Calculated properties

| Compound | Space group | System | Method | Remark | Highest Γ-point phonon frequency [cm⁻¹] |
|---|---|---|---|---|---|
| HgPb₂SnS₄ (mercury lead tin sulfide) | C2/m, No. 12 | - | PBEsol | without LO-TO splitting | 234 |
| ordered Sn₀.₃₇₅Ge₀.₆₂₅Se | Cm, No. 8 | - | PET-MAD-S 1.6 (machine-learned potential) | doubtful: it relaxed to a cell whose proportions differ from the given one's by over 8%; without LO-TO splitting | 205 |
| antiperovskite Ba₃SnO | - | uniaxial strain ∥ [001]: +3% | PBEsol | without LO-TO splitting | 176 |
| C34H20F4O2 | P-1 | at 3 GPa | HSE06+D3(BJ) | without LO-TO splitting | 3288 |
| CoNi₂Cu₂Al₅ intermetallic | P4mm, No. 99 | - | PBEsol | without LO-TO splitting | 394 |
| FePdF₆ (iron palladium fluoride) | R3̄, No. 148 | - | SevenNet-l3i5 (machine-learned potential) | without LO-TO splitting | 492 |
| PdAu6In | I4/mmm | - | PET-OMat-S (machine-learned potential) | without LO-TO splitting | 141 |
| CuSiPS | R3m | - | PBEsol | without LO-TO splitting | 545 |
| BaAlGe (barium aluminum germanide) | P6̄m2, No. 187 | - | rev-vdW-DF2 | without LO-TO splitting | 327 |
| RuCuPtAl intermetallic | F4̄3m, No. 216 | - | SOGGA | without LO-TO splitting | 265 |
| Pb₄SnSe₂Te₃ | R3̄m, No. 166 | - | PET-OMat-S (machine-learned potential) | without LO-TO splitting | 142 |
| HfZrV₆Ge₄ (hafnium zirconium vanadium germanide) | Amm2, No. 38 | - | PET-OMat-S (machine-learned potential) | without LO-TO splitting | 329 |
| La₂Pd₂Cu intermetallic | C2/m, No. 12 | - | PET-MAD-S 1.6 (machine-learned potential) | without LO-TO splitting | 185 |
| Pb₂ZrTiO₆ (lead zirconium titanium oxide) | P4/mmm, No. 123 | - | SevenNet-0+D3(BJ) (machine-learned potential) | without LO-TO splitting | 736 |
| AsSeF | P6₃mc, No. 186 | - | BLYP | doubtful: it relaxed to a cell whose proportions differ from the given one's by over 8%; without LO-TO splitting | 299 |
| Ba₂SrPbS₄ (barium strontium lead sulfide) | P2/m, No. 10 | - | PBEsol | without LO-TO splitting | 234 |
| MnRhNiIn intermetallic | Pmmm, No. 47 | - | SevenNet-0 (machine-learned potential) | without LO-TO splitting | 221 |
| CaCo₃CuB (calcium cobalt copper boride) | P6/mmm, No. 191 | - | SevenNet-0 (machine-learned potential) | without LO-TO splitting | 641 |
| MgZn₃Hg₂S₂Se₄ | Cm, No. 8 | - | PET-OMat-S+D3(BJ) (machine-learned potential) | without LO-TO splitting | 348 |
| Hf4MnFe3 | P4/mmm | - | PET-OMat-S (machine-learned potential) | without LO-TO splitting | 245 |
| Co₂Cu₄Al intermetallic | C2/m, No. 12 | - | EAM (force field) | doubtful: it relaxed to a cell whose proportions differ from the given one's by over 8%; without LO-TO splitting | 300 |
| Sc₆As₃Sb₂Bi | C2/m, No. 12 | - | SevenNet-0 (machine-learned potential) | without LO-TO splitting | 199 |
| Hf2TiSiO8 | Cmm2 | -1% biaxial strain in the (001) plane | PBEsol | without LO-TO splitting | 853 |
| Sr₂InBi₅ intermetallic | I4/mmm, No. 139 | - | PET-OMat-S (machine-learned potential) | without LO-TO splitting | 115 |